Calculated properties

We ran WC on As incorporated on the Si sublattice (As_{Si}) (next to 3 Pd, 1 Si and 5 Ti) in PdTi2Si2 [C2/m] (1 in 12) (remark: doubtful: it includes the strain energy of another functional's geometry) and found that its substitution energy is 0.6 eV. When Pb incorporated on the Ag sublattice (Pb_{Ag}) (next to 5 Ag and 7 Au) in Ag5Au7 [C2/m] (1 in 15) is calculated with vdW-DF2 (remark: doubtful: it includes the strain energy of another functional's geometry), the substitution energy is 0.4 eV.